Calculated properties

According to HSE06 on r²SCAN geometries, a Zn atom (bonded to 4 O and 1 H; to 5 O without the defect; 1.93 Å from the defect) at an O vacancy holding one H (charge +1; as H on metal; the missing O was bonded to 2 In and 1 Zn; nearest metals In at 1.9 Å, Zn at 2.3 Å, In at 2.6 Å, Ga at 2.9 Å and Ga at 3.3 Å) in amorphous In-Ga-Zn oxide (In:Ga:Zn = 3:2:1) (remark: such values missed their lab check; a learned potential made the glass; includes a lasting rearrangement of the glass) has a quadrupole coupling C_Q of ⁶⁷Zn of 24.0 MHz.

According to HSE06 on r²SCAN geometries, an O atom (bonded to 3 In; 3.30 Å from the defect) at interstitial H (charge -1; as H on metal; nearest metals In at 1.7 Å, In at 2.0 Å, Ga at 3.2 Å, Ga at 3.5 Å and In at 3.5 Å) in a-InGaO (In:Ga = 1:1) (remark: such values missed their lab check; a learned potential made the glass; usually not the lowest form at this charge; includes a lasting rearrangement of the glass) has a quadrupole coupling C_Q of ¹⁷O of 4.48 MHz.

According to r²SCAN ΔSCF on HSE06 geometries, a Si atom (bonded to 2 O at 1.62 Å, 1 N at 1.70 Å and 1 Si at 2.39 Å; bonded to the added N; 0.9 Å into the Si from the interface) at a regular Si-Si bond with added NH (charge 0; 1.4 Å into the Si from the interface) in a stack of SiO$_{2}$ on (001) silicon (model 2) (remark: atoms' shifts narrowly missed their lab check; one small model of the interface; the frozen core made Si's shifts 12% too large in test molecules) has a core-level Si 2p binding-energy shift (relative to the mean line inside the Si without the defect) of 2.14 eV.

At the ωB97X-D3(BJ) level, the transition state of the gas-phase reaction Hf(N(CH3)2)3Cp + SiH3OH → Hf(N(CH3)2)3(OSiH3) + CpH (singlet path; second reactant: a molecular model of a lone silanol, in its smallest model; surface modeled: silica) shows a Hf-C distance (breaking bond) of 2.67 Å, a Hf-C Mayer bond order (breaking bond) of 0.76, a H-O distance (breaking bond) of 1.30 Å, a H-O Mayer bond order (breaking bond) of 0.31, a Hf-O distance (forming bond) of 2.16 Å and a Hf-O Mayer bond order (forming bond) of 0.51.